First-principles data

FrGaP (100) surface (space group Immm), 3.9 Å film; r2SCAN; average distance from each atom to its closest neighbor 2.596 Å; separation of the film's two opposite outermost atomic planes 3.308 Å; shortest nearest-neighbor distance 2.082 Å
Pd₃S (100) surface (space group Cmcm), 3.7 Å film; r2SCAN; average distance from each atom to its closest neighbor 2.249 Å; separation of the film's two opposite outermost atomic planes 2.704 Å; shortest nearest-neighbor distance 2.241 Å
InMnGaF₆ (112̄0) surface (space group P312), 10.9 Å film; HSE06; average distance from each atom to its closest neighbor 1.969 Å; separation of the film's two opposite outermost atomic planes 10.40 Å; shortest nearest-neighbor distance 1.782 Å
TiTa₂Ge₃Si₃ (001) surface (space group C2), 13.3 Å film; r2SCAN; average distance from each atom to its closest neighbor 2.595 Å; separation of the film's two opposite outermost atomic planes 11.48 Å; shortest nearest-neighbor distance 2.529 Å
CaHgO₂ (112̄0) surface (space group R3̄m), 7.1 Å film; HSE06; average distance from each atom to its closest neighbor 2.032 Å; separation of the film's two opposite outermost atomic planes 5.444 Å; shortest nearest-neighbor distance 1.947 Å
Ba₂PbF₆ (100) surface (space group Immm), 4.3 Å film; HSE06; average distance from each atom to its closest neighbor 2.443 Å; separation of the film's two opposite outermost atomic planes 2.028 Å; shortest nearest-neighbor distance 2.337 Å
In2AlN3 (space group P-3m1), (10-10) surface, 13.6 Å film; r2SCAN; average distance from each atom to its closest neighbor 2.116 Å; separation of the film's two opposite outermost atomic planes 12.97 Å; shortest nearest-neighbor distance 1.889 Å
ZrGe (space group Pnma), (001) surface, 10.7 Å film; r2SCAN; average distance from each atom to its closest neighbor 2.715 Å; separation of the film's two opposite outermost atomic planes 9.232 Å; shortest nearest-neighbor distance 2.632 Å
Nb₂Cu, thin film exposing the (101) face, about 8 Å thick, with Li for the outermost Cu; PBEsol; average distance from each atom to its closest neighbor 2.594 Å; z_max − z_min of the atomic positions 7.644 Å; nearest-neighbour distance from a substitution site to the rest of the slab 2.699 Å
Ba4SbI5 (space group C2/m), (100) surface, 10.1 Å film; r2SCAN; average distance from each atom to its closest neighbor 3.445 Å; separation of the film's two opposite outermost atomic planes 7.181 Å; shortest nearest-neighbor distance 3.354 Å
Sc₆Zn₅Si (010) surface (space group Cmmm), 7.0 Å film; r2SCAN; average distance from each atom to its closest neighbor 2.827 Å; separation of the film's two opposite outermost atomic planes 4.885 Å; shortest nearest-neighbor distance 2.809 Å
NbRu2Fe (space group P4/mmm), (110) surface, 4.4 Å film; PBEsol; average distance from each atom to its closest neighbor 2.484 Å; separation of the film's two opposite outermost atomic planes 2.343 Å; shortest nearest-neighbor distance 2.467 Å
AlBiO₄ (100) surface (space group Cmmm), 13.0 Å film; r2SCAN; average distance from each atom to its closest neighbor 1.935 Å; separation of the film's two opposite outermost atomic planes 12.15 Å; shortest nearest-neighbor distance 1.829 Å
CoPt (110) surface (space group P4/nmm), 7.6 Å film; r2SCAN; average distance from each atom to its closest neighbor 2.464 Å; separation of the film's two opposite outermost atomic planes 5.782 Å; shortest nearest-neighbor distance 2.381 Å
ZrS2I2 (space group C2/m), sheet, 1 layer; HSE06+D3; average distance from each atom to its closest neighbor 2.511 Å; z_max − z_min of the atomic positions 3.953 Å; unit-cell parameter a 7.299 Å; cell parameter along the b axis 12.37 Å
MgPb₃S₄ (112̄0) surface (space group R3̄m), 10.1 Å film; HSE06; average distance from each atom to its closest neighbor 2.631 Å; separation of the film's two opposite outermost atomic planes 8.518 Å; shortest nearest-neighbor distance 2.418 Å
Co₂NiCu (100) surface (space group I4̄m2), 7.0 Å film; PBEsol; average distance from each atom to its closest neighbor 2.394 Å; separation of the film's two opposite outermost atomic planes 5.376 Å; shortest nearest-neighbor distance 2.363 Å
Ag3Cu2 (space group I4/mmm), (110) surface, 5.9 Å film; r2SCAN; average distance from each atom to its closest neighbor 2.581 Å; separation of the film's two opposite outermost atomic planes 4.119 Å; shortest nearest-neighbor distance 2.382 Å
ScAu, (110) film, about 14 Å thick, with Mn for the outermost Sc; PBEsol; average distance from each atom to its closest neighbor 2.794 Å; z_max − z_min of the atomic positions 11.66 Å; nearest-neighbour distance from a substitution site to the rest of the slab 2.812 Å
ScInSnF₆ (space group P3), ultrathin sheet, 2 layers; rVV10; average distance from each atom to its closest neighbor 2.095 Å; z_max − z_min of the atomic positions 8.660 Å; average layer spacing d_avg 5.042 Å
BaPbI (space group R-3m), sheet, 2 layers; r2SCAN+D3(BJ); average distance from each atom to its closest neighbor 3.319 Å; z_max − z_min of the atomic positions 21.62 Å; average layer spacing d_avg 12.43 Å
Si₂Se (space group Cmcm), ultrathin sheet, 3 layers; r2SCAN+rVV10; average distance from each atom to its closest neighbor 2.315 Å; z_max − z_min of the atomic positions 26.41 Å; average layer spacing d_avg 9.709 Å
Ta₃Nb₄ (110) surface (space group I4/mmm), 9.3 Å film; r2SCAN; average distance from each atom to its closest neighbor 2.760 Å; separation of the film's two opposite outermost atomic planes 6.873 Å; shortest nearest-neighbor distance 2.728 Å
Ag₂CdGeSe₃Te (010) surface (space group Cm), 12.6 Å film; HSE06; average distance from each atom to its closest neighbor 2.493 Å; separation of the film's two opposite outermost atomic planes 12.43 Å; shortest nearest-neighbor distance 2.299 Å
ordered PtGe₀.₅Sn₀.₅ (100) surface (space group Pmmn), 6.0 Å film; r2SCAN; average distance from each atom to its closest neighbor 2.540 Å; separation of the film's two opposite outermost atomic planes 4.093 Å; shortest nearest-neighbor distance 2.467 Å
SrMg₂Au₄Al (101̄0) surface (space group R3̄m), 3.9 Å film; r2SCAN; average distance from each atom to its closest neighbor 2.668 Å; separation of the film's two opposite outermost atomic planes 4.047 Å; shortest nearest-neighbor distance 2.532 Å
ordered Ta₁.₅Nb₀.₅Mn, thin film exposing the (110) face, about 9 Å thick ({110} on the underlying cubic axes), with Ti for the outermost Mn; PBEsol; average distance from each atom to its closest neighbor 2.652 Å; z_max − z_min of the atomic positions 6.771 Å; nearest-neighbour distance from a substitution site to the rest of the slab 2.683 Å
La6RhCo2 (space group P-31m), (11-20) surface, 3.5 Å film; r2SCAN; average distance from each atom to its closest neighbor 2.552 Å; separation of the film's two opposite outermost atomic planes 1.383 Å; shortest nearest-neighbor distance 2.459 Å
PdNi₃ (112̄0) surface (space group R3̄m), 3.9 Å film; PBEsol; average distance from each atom to its closest neighbor 2.366 Å; separation of the film's two opposite outermost atomic planes 2.755 Å; shortest nearest-neighbor distance 2.216 Å
TaPt₈ (110) surface (space group I4/mmm), 17.7 Å film; r2SCAN; average distance from each atom to its closest neighbor 2.719 Å; separation of the film's two opposite outermost atomic planes 15.76 Å; shortest nearest-neighbor distance 2.663 Å
Ca₂In₂Bi₃, thin film exposing the (001) face, about 10 Å thick ({0001} on the underlying hexagonal axes), with Cd for the outermost In; PBEsol; average distance from each atom to its closest neighbor 3.038 Å; z_max − z_min of the atomic positions 7.624 Å; nearest-neighbour distance from a substitution site to the rest of the slab 2.912 Å
SnHg₃S₄ (100) surface (space group I4̄2m), 12.0 Å film; r2SCAN; average distance from each atom to its closest neighbor 2.446 Å; separation of the film's two opposite outermost atomic planes 11.45 Å; shortest nearest-neighbor distance 2.340 Å